Computed values

the reaction Ru(chd)(CO)3* → Ru(cyclo[CH2CHCHCHCHCH])(CO)3* + H* on Ru(10-15) precovered with 5.9 O per nm² (1.69 nm² cell, chd: 1,3-cyclohexadiene) was studied in rev-vdW-DF2 (remark: the layer rearranges into a higher form than its reference, and a lower one may exist; the search may have missed a lower arrangement of the layer), where its stretched C-H bond length in the TS geometry (bond breaking) equals 1.57 angstrom, its magnitude of the TS imaginary frequency with the slab atoms held fixed equals 1077 cm⁻¹, its transition-state net Bader charge of the adsorbate equals -1.07 e and its ΔE_ZPE‡ for the forward reaction equals -0.25 eV.

Within rev-vdW-DF2, the reaction Ir(C2H4)2(Cp)* + O* → Ir(cyclo[CCHCHCHCH])(C2H4)2* + OH* on Ir(111) precovered with 5.0 O per nm² (A = 1.61 nm²) (remark: a lower path, on which other bonds change too, may exist) is found to have a stretched C-H bond length in the TS geometry (bond breaking) of 1.38 angstrom, a transition-state H–O distance for the bond being formed of 1.45 angstrom, a magnitude of the TS imaginary frequency with the slab atoms held fixed of 1026 cm⁻¹, a transition-state net Bader charge of the adsorbate of -0.29 e and a ΔE_ZPE‡ for the forward reaction of -0.16 eV.

the reaction CH3C(O)O* + O* → CH2C(O)O* + OH* on the Rh(100) surface was studied in rev-vdW-DF2, where its stretched C-H bond length in the TS geometry (bond breaking) equals 1.47 angstrom, its transition-state H–O distance for the bond being formed equals 1.18 angstrom, its magnitude of the TS imaginary frequency with the slab atoms held fixed equals 1185 cm⁻¹, its transition-state net Bader charge of the adsorbate equals -1.33 e and its ΔE_ZPE‡ for the forward reaction equals -0.13 eV.